TiSnNbO<sub>6</sub> in P-31c, trigonal / r2SCAN+U / interband ε2 (3 eV) 0.06 / interband ε2 (5 eV) 6.1
L12 PuPb<sub>3</sub> / r²SCAN / interband ε2 (3 eV) 12 / interband ε2 (5 eV) 7.8
MgCoIn in Pmmm, orthorhombic / r²SCAN / interband ε2 (0.5 eV) 15 / interband ε2 (0.75 eV) 16 / interband ε2 (1 eV) 29 / interband ε2 (1.25 eV) 45 / interband ε2 (1.5 eV) 48 / interband ε2 (2 eV) 20
YNiCu<sub>2</sub> in Cmcm, orthorhombic / r²SCAN / interband ε2 (0.5 eV) 80 / interband ε2 (0.75 eV) 50 / interband ε2 (1 eV) 40 / interband ε2 (1.25 eV) 30 / interband ε2 (1.5 eV) 23 / interband ε2 (2 eV) 20
V<sub>4</sub>W<sub>4</sub>Mo<sub>3</sub> in I4/mmm, tetragonal / r²SCAN / interband ε2 (0.5 eV) 61 / interband ε2 (0.75 eV) 44 / interband ε2 (1 eV) 39 / interband ε2 (1.25 eV) 37 / interband ε2 (1.5 eV) 32 / interband ε2 (2 eV) 24
YbCr<sub>2</sub>Si<sub>2</sub> in I4/mmm, tetragonal / r²SCAN / interband ε2 (3 eV) 14 / interband ε2 (5 eV) 6.4
Ca3Pd4Zn4 in Immm / r²SCAN / interband ε2 (3 eV) 6.2 / interband ε2 (5 eV) 4.1
La<sub>2</sub>PtCu<sub>4</sub>Ga<sub>3</sub> in P-4m2, tetragonal / r²SCAN / interband ε2 (0.5 eV) 101 / interband ε2 (0.75 eV) 58 / interband ε2 (1 eV) 34 / interband ε2 (1.25 eV) 26 / interband ε2 (1.5 eV) 18 / interband ε2 (2 eV) 15
Ir<sub>2</sub>Sn<sub>3</sub> in C2/c, monoclinic / r²SCAN / interband ε2 (3 eV) 16 / interband ε2 (5 eV) 12
NiSnAs in P21/c / r²SCAN / interband ε2 (3 eV) 25 / interband ε2 (5 eV) 8.4
BaScBi in I4/mmm, tetragonal / r2SCAN+rVV10 / interband ε2 (3 eV) 11 / interband ε2 (5 eV) 8.7
LaMgZn in P-6m2, hexagonal / r²SCAN / interband ε2 (0.5 eV) 65 / interband ε2 (0.75 eV) 57 / interband ε2 (1 eV) 48 / interband ε2 (1.25 eV) 35 / interband ε2 (1.5 eV) 33 / interband ε2 (2 eV) 18
V<sub>6</sub>NiRu in Pm-3, cubic / r²SCAN / interband ε2 (3 eV) 20 / interband ε2 (5 eV) 9.9
Sc<sub>3</sub>NbRu<sub>4</sub> in I4/mmm, tetragonal / r²SCAN / interband ε2 (0.5 eV) 31 / interband ε2 (0.75 eV) 21 / interband ε2 (1 eV) 9.4 / interband ε2 (1.25 eV) 9.0 / interband ε2 (1.5 eV) 18 / interband ε2 (2 eV) 23
HfZrNbAu in P4mm, tetragonal / r²SCAN / interband ε2 (0.5 eV) 63 / interband ε2 (0.75 eV) 53 / interband ε2 (1 eV) 43 / interband ε2 (1.25 eV) 29 / interband ε2 (1.5 eV) 21 / interband ε2 (2 eV) 18
Ba<sub>2</sub>LaRh in R3m, rhombohedral / r²SCAN / interband ε2 (3 eV) 9.1 / interband ε2 (5 eV) 2.9